First-principles data

TiZrPTe$_{2}$, isolated sheet, uniaxial strain of +4.8% in the sheet plane, transverse to the shortest primitive vector, no Poisson relaxation by DFT-PBEsol → density of states within about 0.2 eV of the Fermi level 0.443 states/eV per atom, energy relative to the unstrained cell 17.76 meV/atom, uniaxial stress, positive in tension 5.264 N/m
Au (Im-3m) by RPBE → density of states within about 0.2 eV of the Fermi level 0.296 states/eV per atom, mean Fermi velocity 13.62 10⁵ m/s
TiAl (P4/nmm, No. 129), +2% strain applied along the [110] axis by DFT-PBE → density of states within about 0.2 eV of the Fermi level 0.929 states/eV per atom
Nb4CN3 (P-3m1), +1% uniaxial strain along [0001] by DFT-PBEsol → density of states within about 0.2 eV of the Fermi level 0.350 states/eV per atom, energy relative to the unstrained cell 1.078 meV/atom, uniaxial stress, positive in tension 3.247 GPa
ordered Zr$_{0.4}$Ti$_{0.6}$N (I4/mmm, No. 139), ε$_{biax}$ = +1.5% in the (001) plane by DFT-r2SCAN → density of states within about 0.2 eV of the Fermi level 0.424 states/eV per atom
Nb$_{2}$V$_{2}$CN$_{3}$ (Imm2, No. 44), +3% strain applied along the [001] axis by LDA (VWN) → density of states within about 0.2 eV of the Fermi level 0.510 states/eV per atom
HfMoSe3Te (P3m1) by r2SCAN+rVV10 → density of states within about 0.2 eV of the Fermi level 0.282 states/eV per atom
Pt2Pd3Ge2Sn3 (P3m1) by SCAN → density of states within about 0.2 eV of the Fermi level 0.450 states/eV per atom
half-Heusler ErNiSb, ε$_{biax}$ = -2.25% in the (001) plane by DFT-PBEsol (remark: doubtful) → density of states within about 0.2 eV of the Fermi level 2.578 states/eV per atom, energy relative to the unstrained cell 14.12 meV/atom
D022 NbPd$_{3}$ (I4/mmm, No. 139), ε$_{biax}$ = +1.2% in the (100) plane by DFT-PBE → density of states within about 0.2 eV of the Fermi level 0.487 states/eV per atom, mean Fermi velocity 4.478 10⁵ m/s, energy relative to the unstrained cell 3.189 meV/atom, mean in-plane stress, positive in tension 2.593 GPa
AgCu$_{5}$Sn$_{2}$ (Pm, No. 6), ε$_{biax}$ = -1% in the (010) plane by DFT-PBE (remark: doubtful) → density of states within about 0.2 eV of the Fermi level 0.270 states/eV per atom
vacancy-ordered double perovskite Cs$_{2}$WCl$_{6}$ (Fm$\bar{3}$m, No. 225) by DFT-r2SCAN → density of states within about 0.2 eV of the Fermi level 1.407 states/eV per atom, shear modulus (Hill average) 6.30 GPa, Young's modulus (Hill average) 16.19 GPa, elastic constant C11 18.46 GPa, elastic constant C12 9.56 GPa, elastic constant C44 7.96 GPa
MgAgSb (F$\bar{4}$3m, No. 216), ε$_{biax}$ = +2.4% in the (001) plane by DFT-PBE → density of states within about 0.2 eV of the Fermi level 0.165 states/eV per atom, mean Fermi velocity 6.868 10⁵ m/s
RbLaAl2Ge2 (Pmm2), on the lattice of CsLaAl2Ge2 by DFT (LDA) → density of states within about 0.2 eV of the Fermi level 0.532 states/eV per atom
Y$_{2}$Pd$_{2}$Pb (P4/mbm, No. 127) by LDA (VWN) → density of states within about 0.2 eV of the Fermi level 0.558 states/eV per atom
ordered CdS$_{0.5}$Se$_{0.5}$ (P4/mmm, No. 123) by DFT (LDA) (remark: doubtful) → density of states within about 0.2 eV of the Fermi level 0.139 states/eV per atom